Calculated properties

Task: estimate the r²SCAN+rVV10 result for ZrSe$_2$(0001) (P$\bar{3}$m1)/OsSb$_2$(010) (Pnnm).
Answer: ideal work of separation 0.247 J m-2, minimum interfacial distance 2.71 Å and interface dipole 0.730 eV

Task: estimate the r²SCAN+rVV10 result for P63/mmc Ti2AlC(0001) on Pmn21 Ag3PSe4(010).
Answer: minimum interfacial distance 2.41 Å and interface dipole 0.0954 eV

Task: estimate the r²SCAN result for amorphous SiO$_2$/HfO$_2$ with a mixed-oxide dipole layer (75% Ga, 25% Eu) (remark: a learned potential made the glass).
Answer: threshold-voltage change (ΔV$_{TH}$) -0.096 V, thickness increase 2.22 Å and energy per cation with respect to the bulk crystalline oxide 0.142 eV

Q: What does r²SCAN+rVV10 give for SrS(100) (Fm$\bar{3}$m)/ZnTe(100) (F$\bar{4}$3m)?
A: The ideal work of separation is 0.690 J m-2, the minimum interfacial distance is 2.36 Å and the interface dipole is -1.72 eV.

Q: What does r²SCAN+rVV10 give for TiN(100) (Fm$\bar{3}$m)/SrZn$_2$As$_2$(0001) (P$\bar{3}$m1) (remark: this method failed a lab check: work of separation)?
A: The ideal work of separation is 0.885 J m-2.

Task: estimate the r²SCAN+rVV10 result for BaPd(010) (Cmcm)/SrCN$_2$(01$\bar{1}$2) (R$\bar{3}$m).
Answer: minimum interfacial distance 2.85 Å and interface dipole 0.594 eV

Q: What does r²SCAN+rVV10 with HSE06 band edges give for I4/mmm La2BiO2(101) on P63/mmc MoTe2(0001) (remark: this method failed a lab check: a barrier's change between two metals on one substrate)?
A: The n-type SBH is 0.244 eV and the p-type SBH is 0.964 eV.

Q: What does r²SCAN give for Sc$_2$FeSi$_2$ in C2/m?
A: The calculated energy band gap is 0.00 eV.